Simulation summary

RPBE on rescaled r²SCAN geometries predicts that a freestanding 1.12 nm thick membrane with (111) surface orientation, made of RuAl (Pm-3m, cubic) (13 atomic layers, both faces Al-terminated, with 6.5 N atoms/nm² adsorbed in an ordered layer on the top face, 300 K, current along [10-1]) (remark: not checked against measurements) has a ballistic conductance per unit width G/W of 8.90 G₀/nm, a ballistic conductance per unit area of 0.608 ×10¹⁵ S/m², a ballistic G/A as a fraction of the bulk value of 0.458, a relative conductivity σ/σ<sub>bulk</sub> (constant-τ approximation, same τ for both) of 0.194 and a ballistic conductance normalized to the clean-film value in the same crystallographic direction of 0.838.
HSE06 ΔSCF on r²SCAN+rVV10 geometries predicts that an Al atom (bonded to 3 Cl, and to O of the surface) of intact adsorbed AlCl3 on amorphous SiO<sub>2</sub> with 4.1 Si-CH<sub>3</sub> groups/nm² (coverage 0.69 per nm²) (remark: its lab check passed, but had no case like this; one small patch, and a learned potential made the glass; its calibration, in a metal, may not carry over) has an Al 2p3/2 core-level binding energy (CLBE, from the surface's pre-adsorption vacuum level, aligned to one measured peak) of 80.08 eV.